Vacancy-mediated migration of Cr in HfB$_{2}$ (P6/mmm) (on Hf's site, paired with a vacancy of Hf) was studied in DFT-r2SCAN, where its Q$_{B}$(Cr, TS) from Bader charge analysis equals 0.84 e, its magnetic moment of Cr at the transition state equals 2.31 μ_B, its saddle-point relaxation volume equals -0.6 Å3, its shortest Cr-B interatomic distance at the saddle point equals 2.32 Å and its shortest Cr-Hf interatomic distance at the saddle point equals 2.58 Å.